First-principles data

rev-vdW-DF2 gives an ordered monolayer of the alcohol C10H5F17O (R-OH → RO* + H*, R = 1H,1H,2H,2H-perfluorodecyl, H* on a surface anion) on adsorbate-free monoclinic ZrO2(001) surface (1.86 × 10¹⁴ molecules/cm², 1 per cell) (remark: the reference surface relaxed to a lower form) a number of gauche bonds in the tails of 0 per cell, a mean number of bonds to the surface of 1 per molecule and a bond length from the molecule's O to the surface's Zr of 2.03 Å.